Bi2S3 in C2/m / PBE+D3(BJ) / mean first-shell distance ⟨R⟩ for the Bi site: 2.794 Å